DFT results

With LAK + Boltzmann transport with a constant relaxation time, we obtain for hunchunite (PbAu$_2$) (DFT-r2SCAN optimised crystal structure) (remark: the same calculation in r2SCAN missed its lab check on Hall coefficients for a constant mean free path) an initial slope dρ_H/dB of the ordinary Hall resistivity at 295 K (negative if electron-like) of -3.44 ×10⁻¹⁰ m³/C.
Calculations on MgBaSi in #129 (DFT-r2SCAN optimised crystal structure) with LAK + Boltzmann transport with a constant relaxation time (remark: the same calculation in r2SCAN missed its lab check on Hall coefficients for a constant mean free path; its Fermi surface is small, so slight doping could change this greatly; the mean Hall coefficient's sign depends on the scattering that is assumed; so anisotropic that a polycrystal's value can lie far from the mean) yield an ordinary Hall coefficient for B ∥ a and ω$_{cτ}$ ≪ 1 at 295 K (R$_H$ < 0 for electrons) of -43.4 ×10⁻¹⁰ m³/C, a low-field ordinary R$_H$ (295 K, H ∥ c) of -60.6 ×10⁻¹⁰ m³/C and an ordinary R$_H$ at 295 K (low-field limit, directional average, negative if electron-like) of -49.1 ×10⁻¹⁰ m³/C.